First-principles data

Q: What does SevenNet-l3i5 (machine-learned potential) give for SrLa₂TiO₆ (space group R3̄)?
A: The lowest ω_opt(Γ) (< 0 if imaginary) is 85.84 cm-1.

Q: What does MACE-MPA-0 (machine-learned potential) give for Ta₆C (space group P3̄1m)?
A: The lowest ω_opt(Γ) (< 0 if imaginary) is -27.22 cm-1.